First-principles data

According to rev-vdW-DF2, a vertical stack of monolayer WS2 (top) and polar monolayer α-In2Se3 (bottom) (√7×√7 on 2×2 cells, rotated by 19°, the polar layer strained to fit, the polar layer's dipole towards WS2, which lies on its fourfold side) (remark: not checked against measurements) has a conduction band offset (WS2's edge minus the polar layer's) of 0.710 eV and a conduction band edge of WS2 relative to the vacuum below the polar layer of -5.151 eV.
At the r2SCAN+rVV10 level, 1L-GaSe on polar 1L-In2Te3 (α-In2Se3 type) (2×2 top layer, 30° interlayer rotation, √3×√3 polar bottom layer strained to fit, its intrinsic dipole pointing to GaSe above its fourfold side) (remark: not checked against measurements) shows a conduction band offset (GaSe's edge minus the polar layer's) of 0.349 eV and a conduction band edge of GaSe relative to the vacuum below the polar layer of -4.510 eV.